First-principles data

When CrSi (space group P4/nmm) is calculated with r²SCAN, the unscreened Drude ħω_p is 3.23 eV, the smallest eigenvalue of the unscreened plasma frequency tensor is 2.37 eV, the lowest bulk plasmon energy is 21.72 eV, the solar absorptance of an opaque sample is 46 %, the T_lum (film thickness 10 nm) is 29 % and the hyperbolic spectral bandwidth Δ(ħω) is 0.00 eV.
We ran r²SCAN on Ca2YNpO6 (space group R3) and found that its convex hull distance ΔE_hull is 50 meV/atom, its cohesive energy is 6.43 eV per atom, its density is 5.72 g/cm^3 and its formation enthalpy with spin-orbit coupling is -3.475 eV per atom.
When cobalt trifluoride (space group C222, #21) is calculated with r2SCAN+U, the computed Eg^dir is 2.32 eV.
When MnAu3Zn2 (space group P4/mmm) is calculated with r²SCAN, the elastic constant C11 is 137 GPa, the elastic constant C12 is 126 GPa, the elastic constant C13 is 125 GPa, the elastic constant C33 is 144 GPa, the elastic constant C44 is 53.4 GPa and the elastic constant C66 is 59.4 GPa.
We ran r2SCAN+rVV10 on HfU2K2Se6 (space group C2/m, #12) and found that its number of electrons in occupied 3p states per K atom is 6.0, its potassium 3p band centre (filled states only, Fermi level at zero) is -15.13 eV, its number of electrons in occupied 6d states per U atom is 2.1, its number of electrons in occupied 5f states per U atom is 3.1, its uranium 5f band centre (filled states only, Fermi level at zero) is -0.63 eV and its number of electrons in occupied 5d states per Hf atom is 2.6.
We ran r²SCAN on Ir4Rh (space group I4/m, #87) and found that its Im ε_inter at ħω = 3 eV is 17 and its Im ε_inter at ħω = 5 eV is 4.8.
When AgHfMgSc (space group P4mm, #99) is calculated with r²SCAN, the unscreened plasma frequency is 3.97 eV, the √⟨v_F²⟩ is 4.18 ×10⁵ m/s, the ρλ is 14.2 ×10⁻¹⁶ Ω m², the lowest plasma frequency ωp is 3.00 eV, the Drude plasma energy (maximum over directions) is 4.38 eV and the product of bulk resistivity and mean free path (ρ0λ) along the optimal axis is 11.6 ×10⁻¹⁶ Ω m².
When Ga2AgBa3 (space group Cmmm, #65) is calculated with r²SCAN, the density is 5.39 g/cm^3.